Computed values

r2SCAN+rVV10 with PBEsol's Born charges and ε∞ run on La-substituted anatase TiO₂ with 2 La on the Ti sublattice and 1 vacancy on the O sublattice per 16 f.u., most stable ordering identified (P1), optimized at zero stress, undistorted anatase axes labeled so that a ≤ b, single-domain state at 0 K and fixed strain (remark: this method missed its lab check; the anatase cell is partly reconstructed; functionals give different space groups; the cell is polar, so this may be a frozen ferroelectric's response) finished: lowest principal static permittivity = 24.8, middle principal static permittivity = 41.0, highest principal static permittivity = 63.6
PBEsol run on rutile TiO2 with 2 Al for Ti and 1 O vacancy in 16 formula units, lowest arrangement found, (001) film clamped to the lattice of RuO2, space group Cm, the ideal rutile cell's axes a ≤ b, single domain at 0 K and fixed strain (remark: the same calculation in r2SCAN+rVV10 missed its lab check; the rutile cell can't hold a distortion that may lower it; a very soft mode makes the permittivity uncertain normal to the film; functionals disagree over twofold along one direction; functionals disagree on whether it's polar; the cell is polar, so this may be a frozen ferroelectric's response; undoped rutile TiO2 comes out much too soft) finished: lowest principal static permittivity = 68.7, middle principal static permittivity = 96.0, highest principal static permittivity = 2730
r2SCAN+rVV10 with PBEsol's Born charges and ε∞ run on perovskite BaTiO3 with 1 Mg for Ti and 2 Ta for Ti in 8 formula units, lowest arrangement found, stress-free, space group Cm, pseudocubic axes a ≤ b ≤ c, single domain at 0 K and fixed strain (remark: this method missed its lab check; the cell is polar, so this may be a frozen ferroelectric's response) finished: lowest principal static permittivity = 48.7, middle principal static permittivity = 67.7, highest principal static permittivity = 69.2
PBEsol run on TiO₂ anatase, single-domain C2/c film, (112) orientation, biaxial strain of +2%, a ≤ b along the ideal anatase axes, fixed cell at 0 K (remark: the same calculation in r2SCAN+rVV10 missed its lab check) finished: lowest principal static permittivity = 30.5, middle principal static permittivity = 67.4, highest principal static permittivity = 75.9
PBEsol run on perovskite (SrHfO₃)_8 cell with Sc occupying 1 and Nb occupying 1 of the Hf positions, lowest arrangement found, stress-free, space group P-1, pseudocubic axes a ≤ b ≤ c, single domain at 0 K and fixed strain (remark: the same calculation in r2SCAN+rVV10 missed its lab check) finished: lowest principal static permittivity = 33.2, middle principal static permittivity = 34.7, highest principal static permittivity = 39.5
LDA run on perovskite SrTiO3 with 4 Sn for Ti in 8 formula units, one quasi-random cell, stress-free, space group P1, pseudocubic axes a ≤ b ≤ c, single domain at 0 K and fixed strain (remark: the same calculation in r2SCAN+rVV10 missed its lab check; the cell is polar, so this may be a frozen ferroelectric's response; omits the quantum motion that keeps real SrTiO3 non-polar) finished: lowest principal static permittivity = 38.7, middle principal static permittivity = 49.7, highest principal static permittivity = 113
LDA run on rutile TiO2, (101) film clamped to the lattice of RuO2, space group P21/c, the ideal rutile cell's axes, single domain at 0 K and fixed strain (remark: the same calculation in r2SCAN+rVV10 missed its lab check; functionals disagree over twofold along one direction; undoped rutile TiO2 comes out much too soft) finished: lowest principal static permittivity = 125, middle principal static permittivity = 171, highest principal static permittivity = 253
r2SCAN+rVV10 with PBEsol's Born charges and ε∞ run on perovskite SrTiO₃ with 3 Sr replaced by Ba in a supercell of 4 formula units, lowest arrangement found, (111) film at -2% biaxial strain, space group Pm, pseudocubic axes a ≤ b ≤ c, single domain at 0 K and fixed strain (remark: this method missed its lab check; functionals disagree over twofold along one direction; functionals disagree on how polar it is; for one orientation of the dopants; the cell is polar, so this may be a frozen ferroelectric's response; omits the quantum motion that keeps real SrTiO3 non-polar) finished: lowest principal static permittivity = 69.8, middle principal static permittivity = 100, highest principal static permittivity = 102
r2SCAN+rVV10 with PBEsol's Born charges and ε∞ run on rutile TiO₂ with 3 Ti replaced by Te in a supercell of 8 formula units, one quasi-random cell, stress-free, space group C2, the ideal rutile cell's axes a ≤ b, single domain at 0 K and fixed strain (remark: this method missed its lab check; the cell is polar, so this may be a frozen ferroelectric's response; undoped rutile TiO2 comes out much too soft) finished: lowest principal static permittivity = 13.5, middle principal static permittivity = 84.1, highest principal static permittivity = 92.5
PBEsol run on rutile cell of 8 TiO₂ formula units with 2 Ti replaced with Sc and 2 Li inserted interstitially, lowest-energy arrangement identified, unstressed, C2, a ≤ b in the ideal rutile setting, single-domain constant-strain response at 0 K (remark: the same calculation in r2SCAN+rVV10 missed its lab check; the cell is polar, so this may be a frozen ferroelectric's response; undoped rutile TiO2 comes out much too soft) finished: lowest principal static permittivity = 27.2, middle principal static permittivity = 67.7, highest principal static permittivity = 81.2
LDA run on TiO₂:Al,Ta (rutile, 1 Al_Ti + 1 Ta_Ti in 8 f.u.), fully strained single-domain (101) epilayer on IrO₂, lowest-energy configuration sampled, SG P1, axes as in ideal rutile, at 0 K and constant strain (remark: the same calculation in r2SCAN+rVV10 missed its lab check; for one orientation of the dopants; undoped rutile TiO2 comes out much too soft) finished: lowest principal static permittivity = 72.2, middle principal static permittivity = 86.8, highest principal static permittivity = 149
r2SCAN+rVV10 with PBEsol's Born charges and ε∞ run on rutile-structured TiO₂ with 2 aluminum substituted for titanium and 1 missing oxygen atom per 16 formula units, lowest arrangement found, (101) film strained 50% of the way to the lattice of MoO2, space group P1, the ideal rutile cell's axes, single domain at 0 K and fixed strain (remark: this method missed its lab check; the rutile cell can't hold a distortion that may lower it; for one orientation of the dopants; the cell is polar, so this may be a frozen ferroelectric's response; undoped rutile TiO2 comes out much too soft) finished: lowest principal static permittivity = 75.0, middle principal static permittivity = 81.4, highest principal static permittivity = 215
LDA run on a (001) superlattice of rutile TiO2 and SiO2, 3 and 1 cation planes in turn, stress-free, space group Amm2, the ideal rutile cell's axes a ≤ b, single domain at 0 K and fixed strain (remark: the same calculation in r2SCAN+rVV10 missed its lab check; the cell is polar, so this may be a frozen ferroelectric's response; undoped rutile TiO2 comes out much too soft) finished: lowest principal static permittivity = 39.6, middle principal static permittivity = 41.0, highest principal static permittivity = 85.2
r2SCAN+rVV10 with PBEsol's Born charges and ε∞ run on rutile TiO₂ with 1 Ti replaced by Sn in a supercell of 8 formula units, (101) epilayer on RuO₂ with no misfit relaxation, P-1 structure, axes of the rutile prototype, monodomain, 0 K, strain held constant (remark: this method missed its lab check; a very soft mode makes the permittivity uncertain normal to the film; functionals disagree on whether it's polar; for one orientation of the dopants; undoped rutile TiO2 comes out much too soft) finished: lowest principal static permittivity = 140, middle principal static permittivity = 162, highest principal static permittivity = 940
LDA run on rutile TiO₂ with 1 Ti replaced by Zr in a supercell of 8 formula units, single-domain C2/m phase at 0 K, (001) thin film with 0% in-plane biaxial strain, axes as in undistorted rutile, a ≤ b, strain held fixed (remark: the same calculation in r2SCAN+rVV10 missed its lab check; undoped rutile TiO2 comes out much too soft) finished: lowest principal static permittivity = 134, middle principal static permittivity = 154, highest principal static permittivity = 242
LDA run on perovskite-phase CaTiO₃ with 1 magnesium substituted for titanium and 1 oxygen vacancy for every 8 formula units, lowest-energy config. found, stress = 0, SG P1, pseudocubic a ≤ b ≤ c, single domain, 0 K, const. strain (remark: the same calculation in r2SCAN+rVV10 missed its lab check; the cell is polar, so this may be a frozen ferroelectric's response; r2SCAN+rVV10 overestimates undoped CaTiO3's permittivity) finished: lowest principal static permittivity = 76.8, middle principal static permittivity = 109, highest principal static permittivity = 121
r2SCAN+rVV10 with PBEsol's Born charges and ε∞ run on rutile TiO₂ codoped with 1 Ca_Ti and 2 F_O per 16 f.u., lowest-energy arrangement identified, unstressed, P1, a ≤ b in the ideal rutile setting, single-domain constant-strain response at 0 K (remark: this method missed its lab check; the rutile cell can't hold a distortion that may lower it; the cell is polar, so this may be a frozen ferroelectric's response; undoped rutile TiO2 comes out much too soft) finished: lowest principal static permittivity = 75.0, middle principal static permittivity = 270, highest principal static permittivity = 342
PBEsol run on TiO₂:Sc,Sb (rutile, 4 Sc_Ti + 4 Sb_Ti in 8 f.u.), lowest arrangement found, stress-free, space group Cmmm, the ideal rutile cell's axes a ≤ b, single domain at 0 K and fixed strain (remark: the same calculation in r2SCAN+rVV10 missed its lab check; undoped rutile TiO2 comes out much too soft) finished: lowest principal static permittivity = 13.9, middle principal static permittivity = 15.4, highest principal static permittivity = 15.7
LDA run on rutile cell of 16 TiO₂ formula units with 1 Ti replaced with Sr and 2 H inserted interstitially, lowest-energy arrangement identified, unstressed, P1, a ≤ b in the ideal rutile setting, single-domain constant-strain response at 0 K (remark: the same calculation in r2SCAN+rVV10 missed its lab check; the rutile cell can't hold a distortion that may lower it; undoped rutile TiO2 comes out much too soft) finished: lowest principal static permittivity = 92.2, middle principal static permittivity = 98.4, highest principal static permittivity = 138
LDA run on rutile TiO₂ codoped with 1 La_Ti and 1 F_O per 8 f.u., lowest-energy arrangement identified, unstressed, P1, a ≤ b in the ideal rutile setting, single-domain constant-strain response at 0 K (remark: the same calculation in r2SCAN+rVV10 missed its lab check; the rutile cell is partly reconstructed; the cell is polar, so this may be a frozen ferroelectric's response; undoped rutile TiO2 comes out much too soft) finished: lowest principal static permittivity = 14.0, middle principal static permittivity = 43.5, highest principal static permittivity = 45.0
LDA run on perovskite-type SrSnO₃, monodomain P21/m phase under -1% (001) epitaxial strain, pseudocubic axes chosen so that a ≤ b, 0 K, lattice vectors fixed (remark: not checked against measurements) finished: lowest principal static permittivity = 14.1, middle principal static permittivity = 15.8, highest principal static permittivity = 16.6
PBEsol run on rocksalt MgO with 4 Mg replaced by Be in a supercell of 16 formula units, one quasi-random cell, (111) film at 0% biaxial strain, space group P1, pseudocubic axes a ≤ b ≤ c, single domain at 0 K and fixed strain (remark: the same calculation in r2SCAN+rVV10 missed its lab check; for one orientation of the dopants; r2SCAN+rVV10 misses the rise in permittivity seen in real (Be,Mg)O films) finished: lowest principal static permittivity = 9.16, middle principal static permittivity = 9.57, highest principal static permittivity = 11.9
r2SCAN+rVV10 with PBEsol's Born charges and ε∞ run on rutile TiO₂ codoped with 2 Sb_Ti and 2 N_O per 8 f.u., stress-free orthorhombic cell (Imm2), most stable ordering examined, axes of the rutile prototype with a ≤ b, constant-strain values for one domain at 0 K (remark: this method missed its lab check; a very soft mode makes the permittivity uncertain along one axis; functionals disagree on whether it's polar; the cell is polar, so this may be a frozen ferroelectric's response; undoped rutile TiO2 comes out much too soft) finished: lowest principal static permittivity = 56.1, middle principal static permittivity = 91.3, highest principal static permittivity = 1170
PBEsol run on anatase TiO2 with 2 Mg for Ti and 2 O vacancies in 8 formula units, lowest arrangement found, stress-free, space group P21, the ideal anatase cell's axes a ≤ b, single domain at 0 K and fixed strain (remark: the same calculation in r2SCAN+rVV10 missed its lab check; the anatase cell is probably only metastable; the anatase cell is partly reconstructed) finished: lowest principal static permittivity = 15.8, middle principal static permittivity = 19.7, highest principal static permittivity = 23.3